DFT results

Within r2SCAN, interstitial B at the coincidence interface of tetragonal MoSi2(110) with O-terminated α-quartz SiO2(0001) (lowest-energy interstitial site, 1 solute per 1.59 nm², 9:7 surface-cell coincidence, twist 19°, SiO2 strain 4.4% and 4%) (remark: not checked against measurements; an idealized interface, with no sites tried inside the SiO2; the partner has distorted) is found to have an interstitial segregation energy with respect to bulk MoSi2 (negative if segregation is exothermic) of -2.20 eV.
Within PBEsol, S at the asymmetric 60° grain boundary (-9 3 4)/(-5 -1 20) in C11b MoSi2 (most stable arrangement found, 3.32 solute atoms per nm²) (remark: not checked against measurements; the solute changed the boundary's structure; counted from an added atom in the bulk, though it's lower there on a host's site; may not be converged with the cell's size; a lower structure may exist) is found to have a segregation energy from an interstitial site in bulk MoSi2 (negative if bound) (mean per solute atom) of -6.13 eV.
B (interstitial) at the CSL interface between MoSi2(110) (tetragonal) and TaN(0001) (WC prototype, Ta-terminated) (lowest-energy interstitial site, 1 solute per 0.71 nm², 4:9 surface-cell coincidence, twist 0.1°, TaN strain 2.8% and 2.5%) was studied in r2SCAN (remark: not checked against measurements; an idealized interface, with no sites tried inside the TaN), where its interstitial segregation energy with respect to bulk MoSi2 (negative if segregation is exothermic) equals -1.83 eV.